PET-OMat-S (machine-learned potential) gives NiAu (P4/mmm) a formation energy of 0.08 eV per atom.
DFT (PBE) gives ordered Si₂.₅Ge₀.₅C₂ (No. 8) an a-axis lattice constant of 10.84 angstrom, a b of 3.172 angstrom and a cell parameter along the c axis of 8.058 angstrom.
PBEsol+D3(BJ) gives a (010)-oriented ordered LiGa₀.₅Al₀.₅O₂ surface (No. 12) (slab thickness = 7.2 Å) a valence band maximum below the vacuum level of 5.86 eV.
HSE06@PBE gives a (010)-oriented auric oxide surface (No. 43) (slab thickness = 6.4 Å) a valence band maximum below the vacuum level of 7.36 eV.
DFT (PBE) predicts that the neutral point defect V_Hf (site 3 of 5) in GeHf₅N₈ (No. 6) (28-site supercell, all Δμ = 0 relative to the elemental phases) (remark: doubtful: it includes the strain energy of another functional's geometry) has an E_f of 9.85 eV.
PBE+D3(BJ) gives a slab model of the (112̄0) surface of AgAl (thickness ≈ 9 Å, In substituted for the outermost Al) (remark: doubtful) a DOS near EF (about ±0.2 eV) of 0.264 states/eV per atom.
DFT-LDA predicts that the (010) surface of Sn4GeS3Te2 (R3m) (8.3 Å film) has a conduction band minimum below the vacuum level of 4.06 eV.
DFT (PBEsol) gives the (11-20) surface of CdPbSeTe (P3m1) (4.6 Å film) a mean distance to the closest neighbouring atom of 2.685 angstrom, a film thickness (nucleus to nucleus) of 2.780 angstrom and a shortest nearest-neighbor distance of 2.606 angstrom.
DFT (PBEsol) gives a (010)-oriented ordered In₀.₅Ga₀.₂₅Al₀.₂₅P surface (No. 8) (slab thickness = 6.0 Å) a conduction band minimum below the vacuum level of 4.90 eV.
MACE-MPA-0 (machine-learned potential) predicts that a (112̄0)-oriented ordered Ga₀.₅Sc₀.₅N surface (No. 160) (slab thickness = 5.0 Å) has a surface energy σ of 1.28 J m-2.
DFT (PBEsol) predicts that the neutral point defect Ga_P in CuPt-ordered GaP₀.₅As₀.₅ (28-site supercell, all Δμ = 0 relative to the elemental phases) has an E_f of 2.34 eV.
DFT (PBE) gives AgInSn (No. 156) a DOS near EF (about ±0.2 eV) of 0.441 states/eV per atom.